DFT results

GGA-PBE run on HfTiRuCu in P4mm, tetragonal, (1 1 0) face, film 6.6 angstroms in thickness finished: work function = 3.78 eV
GGA-PBE run on NbMoN₂ in P6̄m2, hexagonal, (112̄0) face, film 7.4 angstroms in thickness finished: work function = 4.05 eV
PBE+D3(BJ) run on ordered PtSe₁.₅Te₀.₅ in P3m1, trigonal, two-dimensional (2D) nanosheet, 2L (remark: doubtful) finished: work function = 5.12 eV
GGA-PBE run on Hf₂ZrC₃ in Immm, orthorhombic, (0 0 1) face, film 19.5 angstroms in thickness finished: work function = 3.53 eV
GGA-PBE run on ordered Sn₀.₅Ge₀.₅ in R3̄m, rhombohedral, (0001) face, slab thickness 14.1 Å, H-passivated finished: work function = 4.52 eV
GGA-PBEsol run on GaBi, (110) film, about 13 Å thick, with As for the outermost Bi finished: work function = 4.56 eV
GGA-PBEsol run on rhombohedral elemental antimony in R3̄m, rhombohedral, (0001) face, film 7.4 angstroms in thickness finished: work function = 4.37 eV; vs experimental value: Sb (R-3m): work function = 4.55 eV (polycrystal, preferred literature value)
GGA-PBEsol run on zirconium mononitride in P6₃/mmc, hexagonal, (101̄0) face, film 8.2 angstroms in thickness finished: work function = 3.97 eV; vs experimental value: ZrN (Fm-3m): work function = 3.9 eV
r²SCAN+SOC run on WRuO₄, slab model of the (010) surface, approximately 14 Å in thickness, {110}-oriented with respect to the parent tetragonal axes finished: work function = 5.35 eV
GGA-PBEsol run on ordered Ta₂Se₀.₅S₀.₅ in P4mm, tetragonal, (1 1 0) face, film 7.1 angstroms in thickness finished: work function = 4.18 eV
GGA-PBEsol run on In2Ga in Fmmm, (010) surface, 11.9 Å film finished: work function = 3.98 eV
GGA-PBE run on Ga₂AlBi₃ in I4̄m2, tetragonal, (1 0 0) face, film 6.7 angstroms in thickness finished: work function = 4.37 eV